DFT results

According to r²SCAN+rVV10, a single N adatom on Nb(110) has a shortest adatom–Nb bond length at the global-minimum site of 2.02 Å, an adsorption height at the most stable site, measured from the clean surface's topmost atom of 0.22 Å, a Bader partial charge at the energetically preferred site of -1.65 e and an adatom local spin magnetic moment, magnitude, by Hirshfeld analysis at the energetically most favorable site of 0.00 μB.